Calculated properties

When SrSO₂ (space group Aea2) is calculated with hybrid DFT (HSE06) (remark: doubtful: it includes the strain energy of another functional's geometry), the enthalpy of mixing ΔH_mix from the Aea2 end members SrS₃ and SrO₃ is -619.9 meV/atom.